{"formula": "Bi2GaCa", "sg": "P4/mmm", "xc": "r2SCAN+rVV10", "R(450 nm) [%]": 73, "R(550 nm) [%]": 74, "R(633 nm) [%]": 78, "R(650 nm) [%]": 78}
{"formula": "SrMg8Ga4", "sg": "I4/mmm", "xc": "DFT-r2SCAN", "R(450 nm) [%]": 75, "R(550 nm) [%]": 74, "R(633 nm) [%]": 76, "R(650 nm) [%]": 76}
{"formula": "Ga2RuY", "sg": "Pnma", "xc": "DFT-r2SCAN", "R(450 nm) [%]": 48, "R(550 nm) [%]": 50, "R(633 nm) [%]": 51, "R(650 nm) [%]": 51}
{"formula": "Sr2Pt5Si4", "sg": "Fmmm", "xc": "DFT-r2SCAN", "R(450 nm) [%]": 40, "R(550 nm) [%]": 46, "R(633 nm) [%]": 51, "R(650 nm) [%]": 51}
{"formula": "ScCu2Zn2", "sg": "I4/mmm", "xc": "DFT-r2SCAN", "R(450 nm) [%]": 46, "R(550 nm) [%]": 56, "R(633 nm) [%]": 71, "R(650 nm) [%]": 73}
{"formula": "Sc3Hf2N4", "sg": "C2/m", "xc": "DFT-r2SCAN", "R(450 nm) [%]": 42, "R(550 nm) [%]": 50, "R(633 nm) [%]": 49, "R(650 nm) [%]": 48}
{"formula": "La2MgPt4Sb3", "sg": "P-4m2", "xc": "DFT-r2SCAN", "R(450 nm) [%]": 45, "R(550 nm) [%]": 42, "R(633 nm) [%]": 47, "R(650 nm) [%]": 47}
{"formula": "PdPtSb2", "sg": "P-3m1", "xc": "DFT-r2SCAN", "R(450 nm) [%]": 54, "R(550 nm) [%]": 67, "R(633 nm) [%]": 69, "R(650 nm) [%]": 69}
{"formula": "Zr2TcTl", "sg": "P4/mmm", "xc": "DFT-r2SCAN", "R(450 nm) [%]": 57, "R(550 nm) [%]": 57, "R(633 nm) [%]": 59, "R(650 nm) [%]": 60}
{"formula": "ZnGaSn", "sg": "F-43m", "xc": "DFT-r2SCAN", "R(450 nm) [%]": 84, "R(550 nm) [%]": 86, "R(633 nm) [%]": 85, "R(650 nm) [%]": 84}
{"formula": "Ti2RhSe6", "sg": "C2/m", "xc": "r2SCAN+rVV10", "R(450 nm) [%]": 38, "R(550 nm) [%]": 40, "R(633 nm) [%]": 39, "R(650 nm) [%]": 38}
{"formula": "Y8PtTe4S3", "sg": "R-3m", "xc": "r2SCAN+rVV10", "R(450 nm) [%]": 26, "R(550 nm) [%]": 28, "R(633 nm) [%]": 39, "R(650 nm) [%]": 40}
{"formula": "CeAu3Al7", "sg": "R-3c", "xc": "DFT-r2SCAN", "R(450 nm) [%]": 56, "R(550 nm) [%]": 57, "R(633 nm) [%]": 59, "R(650 nm) [%]": 58}
{"formula": "Zn3Au9La", "sg": "C2/m", "xc": "DFT-r2SCAN", "R(450 nm) [%]": 55, "R(550 nm) [%]": 67, "R(633 nm) [%]": 71, "R(650 nm) [%]": 72}
{"formula": "Pt4PdNi4", "sg": "I4/mmm", "xc": "DFT-r2SCAN", "R(450 nm) [%]": 65, "R(550 nm) [%]": 71, "R(633 nm) [%]": 73, "R(650 nm) [%]": 73}
{"formula": "Au3Pd3Mg2", "sg": "Pmmm", "xc": "DFT-r2SCAN", "R(450 nm) [%]": 58, "R(550 nm) [%]": 62, "R(633 nm) [%]": 65, "R(650 nm) [%]": 66}